Computed values

NiScSe [P3]
functional: r2SCAN+rVV10
remark: the magnetic order is undecided
largest site-resolved magnetic moment: 0.74 μ_B
saturation magnetization: 0.10 T
magnitude of the spin polarization at the Fermi level: 30 %
energy by which FM order is favored over the best competing order: 0.0 meV per magnetic atom

Sc$_2$MnFeRu$_2$(011) [Ama2]
functional: DFT-r2SCAN
surface formation energy: 1.82 J/m^2